Calculated properties

Within r2SCAN with HSE06 band edges + a polaron self-interaction correction, Y on Si's site in Si2ON2 in Cmc21 (remark: this method missed its lab check on levels) is found to have a zero-phonon line (ZPL) for electron capture at q = 0 of 4.98 eV, a Franck–Condon shift for electron capture at charge 0 of 1.26 eV, a mean phonon energy E<sub>ph</sub> for capture of an electron by the 0 charge state of 77 meV, a classical barrier for electron capture by multiphonon emission at a center of charge 0 of 2.75 eV and an emission linewidth at room temperature for electron capture by the 0 charge state of 0.77 eV.
Within r2SCAN-D4//ωB97X-D3(BJ), the gas-phase dissociative ionization e⁻ + MoCl2(CO) → MoCl(CO)⁺ + Cl + 2 e⁻ (remark: not checked against measurements; a ground state's spin is unsure) is found to have a 0 K thermochemical limit for the reaction of 11.76 eV.
Within r2SCAN+rVV10 with HSE06 band edges, boron in an interstitial position (B<sub>i</sub>) in greenockite (CdS) (under the most favourable growth conditions for the dopant, Δμ_B = -0.11 eV relative to the elemental phase) (remark: a lower state may be missing; not checked against measurements) is found to have an E<sub>f</sub>(q = +1, E<sub>F</sub> = E<sub>VBM</sub>) of 1.82 eV, an E<sub>f</sub>(q = 0, E<sub>F</sub> = E<sub>VBM</sub>) of 3.82 eV and an E<sub>f</sub>(q = -1, E<sub>F</sub> = E<sub>VBM</sub>) of 6.30 eV.
Within rev-vdW-DF2, an ordered monolayer of the thiol C4H10S (R-SH → RS* + ½ H2, R = butyl) on bare W(110) (3.54 molecules per nm², 1 per cell) (remark: not checked against measurements) is found to have a per-molecule reaction energy ΔE<sub>r</sub> (from the uncoated surface and gaseous reactant, ΔE<sub>r</sub> < 0 favorable) of -2.70 eV, a ΔE<sub>rxn</sub> per unit area (vs uncoated surface + gas, negative if exothermic) of -9.5 eV/nm² and a φ (uncoated substrate) of 5.06 eV.
Within ωB97M-V//r2SCAN+rVV10, the reaction C6H4N3* + H2 → benzotriazole + H* at a full inhibitor layer of benzotriazole (bound by benzotriazole + OH* → C6H4N3* + H2O; 2.1 per nm²) on amorphous SiO2 with 4.1 OH per nm² (1.45 nm² cell) (remark: r2SCAN+rVV10 missed its lab check on layers' densities and losses; one patch of a glass that a learned potential made; the slab has a lower form) is found to have an activation barrier from the adsorbed state of 1.73 eV, an apparent activation energy relative to the separated reactants of 1.64 eV, a reaction energy with the products still adsorbed, referenced to the separated reactants of -0.01 eV, a ΔE, separated reactants → separated products of 0.97 eV and an energy of desorption of the volatile product of 0.98 eV.
Within HSE06 ΔSCF on r2SCAN geometries, an O atom (neighbours Ga at 2.00 Å (which has 5 O), In at 2.06 Å (6 O), In at 2.11 Å (6 O), In at 2.20 Å (6 O)) in amorphous In-Ga-Zn oxide (In:Ga:Zn = 3:2:1) (defect-free, quenched sample 2) (remark: not checked against measurements; a learned potential made the glass) is found to have an O 1s binding energy relative to the average for oxygen in the defect-free film of 0.15 eV.
Within r2SCAN+rVV10, the reaction Si2H5* → SiH* + SiH4(g) (elimination from an adsorbed fragment; the group's SiH3 leaves with one of its own H atoms) at the two atoms of one dimer (Si-Si2H5 and Si-H) on otherwise H-covered Si(001)-2×1 (2.36 nm² cell) is found to have a zero-point correction to the activation barrier of -0.04 eV and a difference in zero-point energy between the separated products and the reactant state (products minus reactant) of -0.07 eV.
Within HSE06 on r2SCAN geometries, a Zn atom (bonded to 3 O; 3.90 Å from the defect) at an O vacancy holding one H (charge -1; as H on metal; the missing O was bonded to 2 In and 1 Ga; nearest metals Ga at 1.8 Å, In at 2.2 Å, Zn at 2.7 Å, Ga at 3.0 Å and In at 3.2 Å) in low-density amorphous InGaZnO<sub>4</sub> (4.75 g/cm³) (remark: such values missed their lab check; a learned potential made the glass; it may ionize in a larger cell; metals trap two of the electrons, and in HSE06 such forms are almost never as stable as charge +1) is found to have a nuclear quadrupole coupling constant C_Q of ⁶⁷Zn of 50.1 MHz.
The reaction HfCp(NMe2)3 → Hf(C5H5)(NMe2)2* + NMe2* (HfCp(NMe2)3 = (cyclopentadienyl)tris(dimethylamido)hafnium) on clean Ru(0001) surface (1.01 nm² supercell, gas pressure 10 Pa) was studied in transition-state theory on r2SCAN+rVV10 (remark: this method missed its lab check on sticking probabilities; crowded by its periodic images; with estimated vibrations), where its log10 of the frequency factor for reaction of the adsorbed molecule in s⁻¹ at 250 °C equals 13.1 and its log10 of the first-order rate constant for reaction of the adsorbed species, in s⁻¹, at 250 °C equals 4.2.
Within DD-PBE0 on HSE06 geometries, a silicon–carbon divacancy (v<sub>Si</sub>–v<sub>C</sub>) in 4H-SiC in P6<sub>3</sub>mc (4H polytype, charge 0, spin 1, on the hexagonal site of Si and the quasi-cubic site of C, about Cs symmetry, nucleus: Si with 4 C at 1.83 to 1.91 Å, 1.83 Å from the atom with the most spin, mean of 2 alike, the 2nd highest in isotropic coupling's size of 3 such) (remark: the ground state is unsure) is found to have a site spin magnetisation (Voronoi-cell integration) of 0.004 electrons.
HCOO(ads) → CO<sub>2</sub>(ads) + H(ads) on the Rh(211) surface was studied in RPBE//rev-vdW-DF2 (remark: not checked against measurements), where its ΔE<sub>rxn</sub> (species adsorbed separately) equals 0.53 eV.
SiH<sub>3</sub>(NiPr<sub>2</sub>) on unpassivated RuAl(110) (associative (non-dissociative) adsorption at 1.00 nm⁻²) was studied in r2SCAN+rVV10 (remark: at best metastable, as a reacted form is lower in r2SCAN+rVV10), where its q<sub>ads</sub> (Bader, net) equals -0.01 e and its adsorption-induced work function change equals -0.81 eV.